[WC] TaNbC2 in C2/m (remark: doubtful: it includes the strain energy of another functional's geometry): heat of formation = -0.7 eV atom⁻¹